First-principles data

Task: estimate the r2SCAN+rVV10 result for monoclinic KC₄Bi₂ in P2₁/m.
Answer: density 5.51 g/cm³, energy above competing phases 82 meV/atom, cohesive energy 5.34 eV/atom and states at Fermi level 0.26 per eV per atom

Task: estimate the r2SCAN+U result for tetragonal Ba₃CoO₅ in I4/mcm.
Answer: density 5.92 g/cm³ and energy above competing phases -12 meV/atom

Task: estimate the r2SCAN+rVV10 result for KNaCu2O4 in P21/m.
Answer: density 3.57 g/cm³, energy above competing phases 32 meV/atom and cohesive energy 3.87 eV/atom

Q: What does r2SCAN give for rhombohedral LiSr₃TaO₆ in R3̄c?
A: The density is 5.85 g/cm³, the energy above competing phases is -19 meV/atom and the cohesive energy is 5.99 eV/atom.

Task: estimate the r2SCAN+U result for orthorhombic CoAsO₄ in Cmcm.
Answer: density 4.79 g/cm³ and energy above competing phases 46 meV/atom

Task: estimate the r2SCAN result for Ni6B5 in C2.
Answer: density 7.41 g/cm³, energy above competing phases 19 meV/atom, cohesive energy 5.60 eV/atom and states at Fermi level 0.38 per eV per atom

Q: What does r2SCAN+rVV10 give for ilmenite-type CoVO₃ in R3̄?
A: The density is 5.37 g/cm³, the energy above competing phases is 18 meV/atom and the cohesive energy is 5.79 eV/atom.

Q: What does r2SCAN+U give for orthorhombic Tl₃NiO₆ in Cmc2₁?
A: The density is 9.50 g/cm³, the energy above competing phases is 128 meV/atom and the states at Fermi level is 0.02 per eV per atom.

Task: estimate the r2SCAN+rVV10 result for monoclinic Ba₂PoTe₄ in C2/m.
Answer: density 5.87 g/cm³, cohesive energy 3.53 eV/atom and states at Fermi level 0.215 per eV per atom

Q: What does r2SCAN give for TlAgW2O8 in P2?
A: The density is 8.67 g/cm³, the energy above competing phases is -5 meV/atom and the cohesive energy is 5.37 eV/atom.

Q: What does r2SCAN give for tetragonal Ti₂CuAl₅ in P4/mmm?
A: The density is 4.08 g/cm³, the energy above competing phases is -15 meV/atom, the cohesive energy is 4.34 eV/atom and the states at Fermi level is 0.33 per eV per atom.

Q: What does r2SCAN+rVV10 give for rhombohedral Al(OH)₃ in R3c (treated as non-magnetic)?
A: The density is 2.74 g/cm³ and the cohesive energy is 4.66 eV/atom.
Measurements on Al(OH)3 (P21/c) find a cohesive energy of 4.4381 eV per atom (enthalpy of atomisation at 298.15 K). Measurements on Al(OH)3 (bayerite, P21/c) find a density of 2.53 g/cm³ (298 K).

Q: What does r2SCAN give for hexagonal Be₂GaPTe₂ in P6₃mc?
A: The density is 4.74 g/cm³, the energy above competing phases is 25 meV/atom and the cohesive energy is 3.52 eV/atom.

Q: What does PBE give for orthorhombic Y₂AlGe₂ in Immm?
A: The density is 5.40 g/cm³, the energy above competing phases is 5 meV/atom, the cohesive energy is 4.61 eV/atom and the states at Fermi level is 0.53 per eV per atom.

Task: estimate the r2SCAN+rVV10 result for tetragonal ordered K₀.₄Na₂.₆Bi in I4/mmm.
Answer: density 4.19 g/cm³, energy above competing phases 7 meV/atom and cohesive energy 1.97 eV/atom

Q: What does r2SCAN+U give for NaTl2FeO6 in P21/c?
A: The density is 8.12 g/cm³ and the energy above competing phases is 103 meV/atom.

Task: estimate the r2SCAN result for rhombohedral BiGaO₃ in R3c.
Answer: density 8.93 g/cm³, energy above competing phases 48 meV/atom and cohesive energy 4.35 eV/atom

Q: What does r2SCAN give for orthorhombic NaOCN in Pmn2₁?
A: The density is 2.00 g/cm³ and the cohesive energy is 5.10 eV/atom.

Q: What does r2SCAN give for orthorhombic Co₇Pt in Fmm2?
A: The density is 11.09 g/cm³, the cohesive energy is 4.86 eV/atom and the states at Fermi level is 0.778 per eV per atom.

Q: What does r2SCAN+rVV10 give for hexagonal EuMgPBr in P6₃mc?
A: The density is 4.40 g/cm³, the energy above competing phases is 90 meV/atom and the cohesive energy is 3.82 eV/atom.

Q: What does r2SCAN+rVV10 give for orthorhombic KCu₅S₃ in Pmma?
A: The density is 4.88 g/cm³ and the cohesive energy is 3.87 eV/atom.

Q: What does r2SCAN give for hexagonal Ba₂Ca₃AuSb₃ in P6₃cm?
A: The density is 5.21 g/cm³, the energy above competing phases is 57 meV/atom and the cohesive energy is 3.54 eV/atom.

Task: estimate the r2SCAN result for MgMn3As2 in P4/nmm.
Answer: density 5.66 g/cm³, energy above competing phases 37 meV/atom, cohesive energy 3.28 eV/atom and states at Fermi level 0.31 per eV per atom

Task: estimate the r2SCAN+rVV10 result for rhombohedral TlCdI₃ in R3c.
Answer: density 5.98 g/cm³, energy above competing phases 72 meV/atom and cohesive energy 2.26 eV/atom